First-principles data

optB88-vdW gives Ga3AlN3P (R3m) (remark: doubtful: it includes the strain energy of another functional's geometry) a formation energy from the elements of -0.6 eV per atom.
optB88-vdW predicts that Sc3GeSe2 (Immm) has an average DOS within approximately ±0.2 eV of the Fermi level of 0.362 states/eV per atom.
HLE17 gives RhBr3 (C2/m) a calculated bandgap of 1.5 eV.
DFT-PBEsol gives V2CSn MAX phase a V/N of 13 A^3/atom.
N12-SX predicts that Mg3BN3 (P4/mmm) ((001) biaxial strain, ε = -3%) has a calculated bandgap of 1.8 eV.
DFT-HSE06 predicts that SnS2 (Pa-3) has a calculated bandgap of 0.8 eV. Measurements on SnS2 (P-3m1) find a band gap of 2.2 eV (n-type).
DFT-PBEsol gives K2HfTeO6 (Fm-3m) (-2.4% [001] uniaxial strain) a V/N of 13 A^3/atom.
PET-OMAD-S (machine-learned potential) gives Cs2Au2HfSe3S (P1) a Voigt–Reuss–Hill shear modulus of 15.80 GPa, a VRH-averaged elastic modulus E of 39.83 GPa, a ν (Hill average) of 0.260, a vL (polycrystal) of 2.631 km s⁻¹, a polycrystalline transverse sound velocity of 1.498 km s⁻¹ and a Debye temperature ΘD from the average sound velocity of 161.3 K.
OFR2 gives Lu2SbO2 (I4/mmm) an average DOS within approximately ±0.2 eV of the Fermi level of 0.123 states/eV per atom.
rev-vdW-DF2 gives tetragonal PbO (-1.5% [001] uniaxial strain) a lowest zone-center optical phonon frequency (negative if imaginary) of 82.42 1/cm, an average lattice thermal conductivity at 300 K of 6.784 W m-1 K-1, a κ_lat ⊥ c at 300 K of 9.412 W m-1 K-1, a phonon thermal conductivity along the c-axis at 300 K of 1.526 W m-1 K-1 and an average κL at 300 K (isotopically pure) of 6.791 W m-1 K-1. In the lab, unstrained PbO (phase not stated) shows a thermal conductivity of 2.9 W/(m K) (polycrystal, 311 K), a thermal conductivity of 2.8 W/(m K) (298 K) and a thermal conductivity of 2.77 W/(m K) (ceramic, 310.9 K, bulk density 7.98 g/cm3).
PET-MAD-S 1.6 (machine-learned potential) gives Ag2Zn2AlGaSe6 (P1) a Voigt–Reuss–Hill shear modulus of 20.68 GPa, a VRH-averaged elastic modulus E of 55.18 GPa, a ν (Hill average) of 0.334, a vL (polycrystal) of 3.967 km s⁻¹, a polycrystalline transverse sound velocity of 1.981 km s⁻¹ and a Debye temperature ΘD from the average sound velocity of 229.2 K.
Stillinger-Weber (force field) gives Cd6Hg2Se5Te3 (P3m1) an incompressibility of 48 GPa.
rVV10 predicts that Y2In2Se5S (Cm) has a formation energy from the elements of -1.2 eV per atom.
DFT-HSE06 predicts that TiTa2W (Immm) has a V/N of 17 A^3/atom.
MS2 predicts that Ag2B2SeTe3 (C2) ((001) biaxial strain, ε = -1.5%) has a calculated bandgap of 1.2 eV.
DFT-PBEsol predicts that BaAgAuGa2 (Imm2) has a vL (polycrystal) of 3.283 km s⁻¹, a polycrystalline transverse sound velocity of 1.525 km s⁻¹ and a Debye temperature ΘD from the average sound velocity of 181.2 K.
optPBE-vdW gives HfZrSe2Te2 (Cm) (+3% biaxial strain in the (100) plane) a calculated bandgap of 0.1 eV.
mBEEF gives Lu3SeP2 (Immm) a formation energy from the elements of -1.8 eV per atom.
LDA (VWN) gives tungstenite (WS2) (P6_3/mmc) (shear strain of +1.2% between the [0001] and [11-20] directions) a calculated bandgap of 0.9 eV. Experimentally, unstrained WS2 (layer-type, P63/mmc) has a band gap of 1.35 eV.
MS1 gives SrZrF6 (Cmme) a V/N of 14 A^3/atom.
DFT-HSE06 predicts that InTaO4 (I4_1md) has a calculated direct gap Eg,dir of 4.363 eV.
DFT-HSE06 predicts that wurtzite BN (shear strain of +3.38% between the [1-100] and [11-20] directions) has a lowest zone-center optical phonon frequency (negative if imaginary) of 486.0 1/cm.
DFT-r2SCAN gives KSrRhH6 (F-43m) (remark: without LO-TO splitting) a highest optical phonon frequency at Γ of 1902 1/cm.
GFN1-xTB (tight binding) predicts that Ga4P2AsSb (P3m1) has a V/N of 24 A^3/atom.
DFT-r2SCAN gives LuCo3B2 (P6/mmm) a 300 K lattice-scattering resistivity in the basal plane of 59.63 μΩ·cm, a c-axis ρe-ph at 300 K of 6.564 μΩ·cm, an electron-phonon mass enhancement parameter λ of 0.308 and a mean free path of electrons at 300 K of 7.144 nm.
OFR2 gives TiMoPtAl3 (Amm2) a V/N of 15 A^3/atom.
DFT-HSE06 predicts that Y3Cu2 (Cmmm) has a formation energy from the elements of -0.2 eV per atom.
DFT-HSE06 predicts that Hg2Zn2STe3 (Pm) (at 4 GPa) has a calculated bandgap of 0.4 eV.
GAM predicts that Ca3MgSc2Ag6 (I4mm) has a formation energy from the elements of -0.1 eV per atom.
SevenNet-l3i5 (machine-learned potential) gives Cs2OsO2F4 (C2/m) (-2.4% [001] uniaxial strain) a V/N of 20 A^3/atom.
DFT-r2SCAN predicts that BaWS4 (I4_1/a) has a lattice parameter a of 6.519 angstrom, a c-axis lattice parameter of 16.30 angstrom, a density ρ of 4.310 g/cc, a mean nearest-neighbor separation of 2.369 angstrom and an average distance from Ba to its 8 nearest neighbors of 3.291 angstrom.
DFT-r2SCAN predicts that ScInN2 (C2/m) (+2.4% [001] uniaxial strain) has a strain energy of 5.795 meV per atom and a tension-positive uniaxial stress of 6.522 GPa.